Relaxed structures from a DFT study of the reaction Rh(CH2CHCH2)(CO)2* → Rh(CH2CHCH)(CO)2* + H* on Si-terminated MnP-type RhSi(011) (axes b < a < c) precovered with 3.8 CH2CHCH2 per nm²

They can include metastable forms and reference structures, such as a clean host or a free molecule. Learned potentials proposed many of the starting structures, and made any amorphous part.

A slab (C18H30Rh48Si48), relaxed in rev-vdW-DF2 with the first 48 atoms held:
144
Lattice="13.2151 0 0 -5.5688 11.9845 0 0 0 25" pbc="T T F"
Si 12.645 1.027 6
Si 5.431 1.414 6
Si 7.949 4.023 6
Si 0.735 4.41 6
Si 3.253 7.019 6
Si 9.255 7.406 6
Si -1.443 10.016 6
Si 4.559 10.403 6
Rh 10.353 0.718 6.726
Rh 1.421 2.201 6.726
Rh 5.657 3.714 6.726
Rh 9.94 5.197 6.726
Rh 0.961 6.71 6.726
Rh 5.244 8.194 6.726
Rh -3.735 9.707 6.726
Rh 0.548 11.19 6.726
Rh 3.475 0.243 6.992
Rh 7.711 1.756 6.992
Rh -1.221 3.239 6.992
Rh 3.015 4.752 6.992
Rh 7.298 6.235 6.992
Rh -1.681 7.748 6.992
Rh 2.602 9.231 6.992
Rh 6.838 10.744 6.992
Si 3.701 2.543 7.718
Si 9.702 2.93 7.718
Si -0.995 5.539 7.718
Si 5.006 5.926 7.718
Si 7.524 8.535 7.718
Si 0.31 8.922 7.718
Si 2.828 11.531 7.718
Si -4.386 11.918 7.718
Si 0.161 2.173 8.795
Si 6.162 2.559 8.795
Si 8.68 5.169 8.795
Si 1.466 5.556 8.795
Si 3.984 8.165 8.795
Si -3.23 8.552 8.795
Si -0.712 11.161 8.795
Si 5.289 11.548 8.795
Rh 6.848 0.35 9.521
Rh 11.084 1.863 9.521
Rh 2.152 3.346 9.521
Rh 6.388 4.859 9.521
Rh -2.544 6.343 9.521
Rh 1.692 7.856 9.521
Rh 5.975 9.339 9.521
Rh -3.004 10.852 9.521
Rh 8.431 2.936 9.697
Rh -0.464 4.394 9.715
Rh 8.06 7.386 9.715
Rh -0.944 8.934 9.73
Rh 7.562 11.919 9.705
Rh 4.256 1.421 9.767
Rh 3.762 5.958 9.777
Rh 3.368 10.402 9.757
Si 9.105 0.74 10.441
Si 8.257 9.709 10.448
Si 1.941 1.066 10.473
Si 4.429 3.723 10.5
Si 10.453 4.086 10.45
Si -0.284 6.714 10.477
Si 5.777 7.071 10.51
Si 1.03 10.077 10.549
Si 5.627 0.343 11.695
Si 11.657 0.808 11.686
Si 0.894 3.422 11.656
Si 6.913 3.79 11.68
Si 9.48 6.393 11.713
Si 2.254 6.732 11.693
Si 4.785 9.34 11.672
Si -2.402 9.803 11.72
Rh 3.285 0.145 12.237
Rh 7.708 1.531 12.159
Rh -1.42 3.165 12.179
Rh 3.006 4.507 12.227
Rh 7.126 6.162 12.219
Rh -1.681 7.559 12.199
Rh 2.415 9.11 12.193
Rh 6.853 10.556 12.158
Rh 0.672 1.124 12.44
Rh 9.167 4.124 12.386
Rh 0.273 5.576 12.435
Rh 8.855 8.584 12.387
Rh 4.156 11.516 12.393
Rh 5.005 2.514 12.544
Rh 4.475 7.097 12.563
Rh -0.177 10.124 12.682
Si 2.655 2.305 13.035
Si 9.889 1.96 13.163
Si 6.634 8.339 13.21
Si 1.93 11.262 13.237
Si 5.225 4.933 13.254
Si -2.019 5.296 13.284
Si 0.537 7.846 13.272
Si -4.197 10.892 13.28
C 5.999 1.905 14.587
H 7.059 2.176 14.583
H 3.279 8.764 14.632
H 5.759 0.851 14.694
C 3.665 7.748 14.734
C 4.124 11.87 14.652
H -1.754 8.648 14.832
H 4.894 11.111 14.825
C 5.052 2.857 14.917
H 2.933 6.957 14.903
C 10.111 1.289 14.95
C 4.99 7.535 15.048
C -0.751 9.055 15.001
C -0.577 10.424 15.016
H -1.437 11.091 14.983
C 2.716 11.465 15.009
C 5.356 4.304 15.083
C 6.079 8.529 15.051
H 11.178 1.38 15.201
C -2.275 5.329 15.205
C 0.356 8.075 15.183
H 5.744 9.558 15.239
C -4.153 10.799 15.221
H 4.069 2.514 15.251
H 8.974 4.354 15.362
H 5.284 6.541 15.371
H -1.731 4.428 15.547
H 6.369 4.473 15.483
H -3.363 10.088 15.513
H 8.094 10.36 15.508
H 2.695 10.499 15.538
H 0.336 10.831 15.451
H 7.783 0.234 15.636
C 9.512 5.28 15.608
H -1.776 6.212 15.631
H 9.497 1.798 15.711
H 4.614 4.784 15.738
H 0.062 7.161 15.711
H 6.895 8.267 15.736
H 1.24 8.523 15.654
H 2.607 0.576 15.79
C 1.6 0.147 15.851
C 8.84 6.275 16.2
C 0.633 0.874 16.426
H 12.828 0.489 16.516
H 7.784 6.175 16.457
H 9.328 7.219 16.462
H 0.826 1.868 16.831
